Simulation summary

Calculations on the N knock-on in cubic BN (space group F-43m) (29.7 eV PKA bonded to 4 B, 184-atom supercell, 0 K, recoil along [1 0.08 0.09], 55° from the direction to a bonded neighbor, impact parameter 0.5 Å relative to the N atom 3.6 Å ahead, single trajectory) with r²SCAN molecular dynamics yield a potential energy relative to the perfect crystal at 25.77 fs of 25.94 eV, a potential energy relative to the perfect crystal at 39.66 fs of 24.39 eV, a potential energy relative to the perfect crystal at 57.88 fs of 20.78 eV, a potential energy relative to the perfect crystal at 88.25 fs of 20.97 eV and a potential energy relative to the perfect crystal at 129.63 fs of 20.89 eV. With HSE06, we obtain for Sn migration by the vacancy mechanism in zinc-blende AlAs (space group F-43m) (path: the lowest for long-range travel, on Al's site, paired with a vacancy of Al, charge -2) (remark: a rival form or path lies close; not checked against measurements) a ΔV<sub>m</sub> (> 0 if the migration barrier rises under compression) of -1.5 Å³, a strain derivative of the migration barrier for biaxial strain in the (001) plane (tensile positive), minimum over orientations of -67 meV/%, a biaxial strain sensitivity of the activation energy for migration, (001) plane, tension positive, signed maximum over orientations of 100 meV/%, a minimum strain derivative of the migration barrier over orientations, uniaxial stress along [110] (tensile strain positive) of -35 meV/% and a maximum strain derivative of the migration barrier over orientations, uniaxial stress along [110] (tensile strain positive) of 64 meV/%. Calculations on BCl<sub>3</sub> on the clean TiO<sub>2</sub>-terminated tetragonal SrTiO<sub>3</sub>(001) surface (0.83 intact molecules per nm²) with r²SCAN+rVV10 (remark: not checked against measurements; the real surface's reconstruction is left out) yield an adsorption energy, defined as E(adsorbate/surface) − E(surface) − E(free adsorbate) of -2.58 eV. Calculations on Mg_5 cluster on clean Si-Co-Si-trilayer-terminated CoSi<sub>2</sub>(111) (unreacted with the surface) with RPBE (remark: the same calculation in r2SCAN+rVV10 missed its lab check; a larger cell may hold a lower, longer shape) yield a relative energy of the upright or heaped isomer with respect to the flat-lying isomer of 0.01 eV. Calculations on a Ga atom (neighbours O at 1.80, 1.93 and 1.97 Å; nearest metal Ga at 2.90 Å; 1.71 Å from the defect) with the most spin in its sphere at an O vacancy with one H 2.4 Å away (charge 0; as H on metal; the missing O was bonded to 2 In and 1 Ga; the metals nearest to the vacant site are Ga at 1.7 Å, In at 2.0 Å, In at 2.6 Å, In at 3.1 Å and Ga at 3.5 Å) in amorphous InGaO_x (In/Ga = 1/2) with LAK on r²SCAN geometries (remark: a learned potential made the glass; this form is never the stable one in HSE06) yield a s-orbital spin population in the atom's PAW sphere of 0.175 electrons, a l = 1 projected spin population in the atom's PAW augmentation sphere of 0.126 electrons and a d-projected spin population within the atomic PAW sphere of -0.001 electrons. With RPBE, we obtain for diffusion of Ag along the Σ11 (113)[1-10] symmetric tilt GB in fcc Cu (remark: the same calculation in r2SCAN missed its lab check) an activation energy Q for diffusion parallel to [1-10], incl. any defect formation of 1.14 eV, an activation energy Q for diffusion parallel to [33-2], incl. any defect formation of 1.49 eV, a change in diffusion activation energy from bulk to boundary (direction of lowest activation energy) of -0.42 eV and a Q<sub>gb</sub> − Q<sub>v</sub> + E<sub>seg</sub> (minimum over directions, E<sub>seg</sub> < 0 for segregation) of -0.62 eV. With r2SCAN, we obtain for an Ag dopant on a Si site (AgSi) in tetragonal HfSiO<sub>4</sub> (space group I4<sub>1</sub>/amd) (remark: the spin is unsure) a no. of unpaired e⁻ (charge +1) of 0.0, a no. of unpaired e⁻ (charge 0) of 1, a no. of unpaired e⁻ (charge -1) of 0.0, a no. of unpaired e⁻ (charge -2) of 1, a no. of unpaired e⁻ (charge -3) of 0.0 and an Ag local moment for q = 0 (PAW sphere) of 0.20 Bohr magnetons. With PBEsol, we obtain for Mo migration by the interstitial mechanism in 3C-SiC (space group F-43m) (path: the lowest for long-range travel, charge 0) (remark: not checked against measurements) a diffusion barrier of 2.15 eV, a ΔV<sub>m</sub> (> 0 if the migration barrier rises under compression) of 0.5 Å³, a strain derivative of the migration barrier for biaxial strain in the (001) plane (tensile positive), minimum over orientations of -12 meV/%, a biaxial strain sensitivity of the activation energy for migration, (001) plane, tension positive, signed maximum over orientations of -5 meV/%, a minimum strain derivative of the migration barrier over orientations, uniaxial stress along [110] (tensile strain positive) of -58 meV/% and a maximum strain derivative of the migration barrier over orientations, uniaxial stress along [110] (tensile strain positive) of 45 meV/%. With r²SCAN+rVV10, we obtain for the band of the O-H stretch of weakly hydrogen-bonded OH bonded to Si (the lower in wavenumber of 2 such; one mode per cell) at the reacting site before the step O-H* + Hf(MeCp)2Me(OMe) → O-Hf(MeCp)2(OMe)* + CH4 on α-cristobalite SiO<sub>2</sub>(101) with a single-silanol density of 4.9 nm⁻² (slab model with a cell area of 1.6 nm²) (remark: such values missed their lab check in r2SCAN+rVV10) a harmonic wavenumber of 3697 cm^-1 and a harmonic vibrational frequency upon H-to-D isotopic substitution of 2693 cm^-1. With r²SCAN molecular dynamics, we obtain for the recoil ejection of Cl from the surface of monolayer MoS<sub>2</sub> decorated with Cl at 2.9 per nm² (single recoil event of 4.789 eV, Cl knocked outward at 0° to the surface normal, starting 4.29 Å below the highest atom, 2 Cl-Mo bonds to the substrate, 1.40 nm² supercell at 0 K) a local magnetic moment in the atomic spheres of the Cl at 10.26 fs of 0.02 Bohr magnetons, a local magnetic moment in the atomic spheres of the Cl at 22.49 fs of 0.05 Bohr magnetons, a local magnetic moment in the atomic spheres of the Cl at 37.43 fs of 0.15 Bohr magnetons, a local magnetic moment in the atomic spheres of the Cl at 55.65 fs of 0.24 Bohr magnetons, a local magnetic moment in the atomic spheres of the Cl at 76.33 fs of 0.25 Bohr magnetons and a local magnetic moment in the atomic spheres of the Cl at 99.82 fs of 0.31 Bohr magnetons. Calculations on an O vacancy near the interface of orthorhombic HfO2(100) on amorphous Al2O3 (0.1 Å into the orthorhombic HfO2 from interface 2, at a site bonded to 1 Al + 2 Hf) with HISS (remark: one site in one model; includes a wider rearrangement of the stack; the same calculation in HSE06 missed its lab check) yield a disproportionation energy U_eff for 2 D^q → D^(q+1) + D^(q−1), q = -1 of -0.20 eV. With ωB97M-V//r²SCAN+rVV10, we obtain for octafluorocyclobutane adsorbed on GaN(0001), with NH2 on three in four of the top Ga atoms and NH3 on the rest (coverage 0.95 per nm², intact) (remark: not checked against measurements; the slab has an unscreened polarization field) an adsorption energy, defined as E(adsorbate/surface) − E(surface) − E(free adsorbate) of -0.39 eV. With RPBE on rescaled r²SCAN geometries, we obtain for helium trapped by the aluminum vacancy in cubic ScAl (space group Pm-3m) (He adjacent to 8 Sc and 6 Al) (remark: not checked against measurements) a ZPE-uncorrected E<sub>bind</sub>(He_i–vacancy) with attraction taken as positive of 1.51 eV and a He–vacancy binding energy (relative to interstitial He, positive for attraction, with r2SCAN ZPE correction) of 1.57 eV. With r²SCAN+rVV10//rev-vdW-DF2, we obtain for NH<sub>2</sub> on Br-precovered Mo(321) (6.3 Br/nm²) (periodic surface cell of 1.11 square nanometres) (remark: the same calculation in rev-vdW-DF2 missed its lab check on clean surfaces) an E<sub>form</sub> using NH<sub>3</sub> gas and H<sub>2</sub> gas as references of -1.30 eV and a change in adsorbate binding energy from the clean surface (positive = weakened, negative = strengthened) of 0.57 eV. With r²SCAN+rVV10, we obtain for planar-constrained hexagonal h-AlN with 16.7% of the cations replaced by Zn and 16.7% by Hf (epitaxial constraint: wurtzite-phase (0001), biaxial strain -1%, single quasirandom configuration, Al<sub>32</sub>Zn<sub>8</sub>Hf<sub>8</sub>N<sub>48</sub>) (remark: not checked against measurements) a total energy difference with respect to the wurtzite-phase film of 383.3 meV per formula unit. Calculations on H transfer to the surface (AlH(CH<sub>3</sub>)<sub>2</sub>* → Al(CH<sub>3</sub>)<sub>2</sub>* + H*) on the Al-terminated Al<sub>3</sub>Ta(110) slab with a preadsorbed I layer of 5.7 atoms nm⁻² (periodic surface cell of 1.4 square nanometres) with harmonic transition-state theory on RPBE//rev-vdW-DF2 (remark: an adsorbed state may be short-lived) yield a log10 k<sub>fwd</sub> (s⁻¹) at 200 °C of 7.1, a log10 k<sub>fwd</sub> (s⁻¹) at 300 °C of 8.0, a log10 k<sub>fwd</sub> (s⁻¹) at 400 °C of 8.6 and a log10 of the reverse rate constant in s⁻¹ at 300 °C, per site at unit coverages of -0.4. Calculations on interstitial Ru in MgAl2O4 spinel (space group Fd-3m) (with the pure elements as reservoirs) with HSE06 (remark: a lower state may be missing; an unsure finite-size correction; a hybrid suits this metal reservoir poorly; not checked against measurements) yield an E<sub>f</sub>(q = +5, E<sub>F</sub> = E<sub>VBM</sub>) of -4.63 eV. With r²SCAN+rVV10, we obtain for P21/c HfO<sub>2</sub> with 6.25% of the cations replaced by Ba and 6.25% by Mo (zero pressure, one Hf<sub>28</sub>Ba<sub>2</sub>Mo<sub>2</sub>O<sub>64</sub> SQS) an average bond length of Mo of 1.892 Å. With r²SCAN+rVV10, we obtain for the band of the symmetric C-H stretch of CH3 bonded to Si (3 modes per cell) at the reacting site after the step O-H* + SiMe3(NMe2) → O-SiMe3* + HNMe2 on amorphous HfO<sub>2</sub> with 6.7 OH/nm² (slab model with a cell area of 1.2 nm²) (remark: one small patch, and a learned potential made the glass; the product may have lower forms) a d<sub>avg</sub> of the bonds involved in the stretching mode of 1.095 Å and a longitudinal interatomic force constant (Cartesian IFC) of the bond of 29.7 eV/Å². Calculations on Ba on Al's site in ScAl7N8 (space group Cm) (an ordered alloy, on the 2a site with 4 N neighbours at a mean 1.91 Å, in the growth that favours it most, with chemical potentials relative to the elements of -0.48 eV for Ba and -2.23 eV for Al) with r²SCAN with HSE06 band edges (remark: the host itself is unstable; the chemical potentials are unsure; not converged with the cell's size; not checked against measurements) yield an E<sub>f</sub>(q = -1, E<sub>F</sub> = E<sub>VBM</sub>) of 6.54 eV and a defect formation energy at mid-gap of 3.87 eV. With HSE06 on r²SCAN geometries, we obtain for an In atom (bonded to 5 O; 2.53 Å from the defect) at interstitial H (charge -1; as a hydroxyl; nearest metals In at 2.5 Å, In at 2.6 Å, In at 2.6 Å, Ga at 2.7 Å and Zn at 3.0 Å) in amorphous phase of In-Ga-Zn-O with 5:1:3 cation stoichiometry (remark: such values missed their lab check, which had only other elements; a learned potential made the glass; it may ionize in a larger cell; metals trap two of the electrons, and in HSE06 such forms are almost never as stable as charge +1) a quadrupole coupling constant C_Q of ¹¹⁵In of -264 MHz. With PBEsol, we obtain for wurtzite ZnO alloyed with Cd at 8.33% of the cation sites ((0001) film, biaxial strain ε = +2%, one quasi-random cation arrangement in a Zn<sub>44</sub>Cd<sub>4</sub>O<sub>48</sub> cell) (remark: not checked against measurements) an a-axis lattice constant of 3.325 Å and a lattice constant c of 5.137 Å. Calculations on the aqueous conversion of [Hg(C3H2O4)2(H2O)]²⁻ (distorted seesaw, singlet, ligand bound by 3 carboxyl O) to [Hg(C3H2O4)2(H2O)2]²⁻ (trigonal bipyramidal, singlet, ligand bound by 3 carboxyl O) (balanced by liquid water; ligand, in any protonation state: malonate) with LC-ωPBE-D3(BJ)/SMD//B3LYP-D4 with no outer waters (remark: not checked against measurements) yield a standard Gibbs energy difference (products − reactants) at 25 °C of 17.3 kJ mol⁻¹. Calculations on the band of the Hf-O stretch of O bonded to Hf and Zr (one mode per cell) at the reacting site before the step O-HfCl3* + H2O → O-HfCl2(OH)* + HCl (earlier: HfCl4 binds at O-H and loses Cl as HCl) on hydroxylated monoclinic ZrO2(-111), with 4.5 bridging OH per nm² (1.3 nm² cell) with rev-vdW-DF2 yield a d<sub>avg</sub> of the bonds involved in the stretching mode of 1.903 Å. Calculations on a Si dopant on an O site (SiO) in β-Ga<sub>2</sub>O<sub>3</sub> (O site with CN = 3 (two neighbors are tetrahedral Ga), charge 0, Si off-center after relaxation, direction-averaged) with r²SCAN + T-matrix and Boltzmann transport (remark: this method missed its lab check) yield a number density of defects degrading the 300 K lattice thermal conductivity by 10% of 3.3e+19 cm^-3 and a number density of defects degrading the 300 K lattice thermal conductivity by 50% of 6.3e+20 cm^-3. With r2SCAN, we obtain for cubic BaF<sub>2</sub> (space group Fm-3m) (fluorite structure, uniaxial tension along [100], all other stress components relaxed) (remark: past the first instability in r2SCAN) an ε<sub>trans</sub> along [010] at ε<sub>axial</sub> = +47.5% of -3.8 %, an ε<sub>trans</sub> along [010] at ε<sub>axial</sub> = +50% of -3.2 %, an ε<sub>trans</sub> along [010] at ε<sub>axial</sub> = +52.5% of -2.6 %, an ε<sub>trans</sub> along [010] at ε<sub>axial</sub> = +55% of -1.8 % and an ε<sub>trans</sub> along [010] at ε<sub>axial</sub> = +57.5% of -0.9 %. Calculations on Cu on Zn's site next to a vacancy of Zn in zinc-blende ZnS (space group F-43m) (in the lowest form on its migration path) with HSE06 (remark: not checked against measurements) yield a relaxation volume ΔV<sub>rel</sub> of the -2 charge state, Fermi energy at the valence band edge of -8.2 Å³ and a relaxation volume in charge state -2 with the Fermi level at the conduction band minimum of -28.5 Å³. Calculations on an O atom (bonded to 2 In and 2 Zn at 1.96 to 2.21 Å) in amorphous phase of In-Ga-Zn-O with 3:1:1 cation stoichiometry (defect-free, melt-quenched sample 5) with LAK on r²SCAN geometries (remark: such values missed their lab check; a learned potential made the glass) yield a ¹⁷O quadrupole coupling C_Q (eQV_zz/h) of 1.74 MHz. Calculations on the splitting of surface-bound CH<sub>3</sub>OH into surface-bound CH<sub>3</sub>O and H on the ruthenium (0001) surface already carrying 1.9 cyclopentadienyl ligands per square nanometer (periodic surface cell of 1.59 square nanometres) with optB88-vdW//rev-vdW-DF2 (remark: not checked against measurements) yield a ΔE<sub>rxn</sub> (species adsorbed separately) of -0.67 eV. With PBE0-D3(BJ)//ωB97X-D3(BJ), we obtain for Fe(CO)<sub>2</sub>(PF<sub>3</sub>)⁻ formation from gaseous Fe(CO)<sub>3</sub>(PF<sub>3</sub>) by electron-induced dipolar dissociation with loss of CO⁺ (remark: not checked against measurements; the double hybrid and the other functionals disagree; a ground state's spin is unsure) a thermodynamic energy threshold E<sub>thr</sub> at 0 K of 13.78 eV. Calculations on Ga interstitial near the interface of noncrystalline SiO<sub>2</sub> on noncrystalline InGaZnO<sub>4</sub> (model 2) (located 0.9 Å inside the amorphous InGaZnO<sub>4</sub> layer from interface 2, coordinated by 5 O at charge +3 and by 3 O + 1 Si at charge +1) with HSE06 (remark: one site in one model; a metastable level; includes a wider rearrangement of the stack; not converged with the cell's size; its depth differs with its charge; this method missed its lab check) yield a Fermi level above the amorphous InGaZnO<sub>4</sub> VBM at which charge states +2 and +1 have equal formation energy of 1.07 eV, a conduction band minimum of amorphous InGaZnO<sub>4</sub> minus the (+2/+1) charge transition level of 1.55 eV, a Fermi level above the amorphous SiO<sub>2</sub> VBM at which charge states +2 and +1 have equal formation energy of 1.80 eV and a conduction band minimum of amorphous SiO<sub>2</sub> minus the (+2/+1) charge transition level of 5.67 eV. Calculations on H2O2 adsorbed on Rh(111) precovered with 9.9 CO per nm² (1.01 nm² cell) with rev-vdW-DF2 yield a nearest-neighbour O_ads–Rh_surf distance of 2.23 Å, an O–H bond distance in the adsorbate of 0.99 Å and an O–O bond length in the adsorbate of 1.46 Å.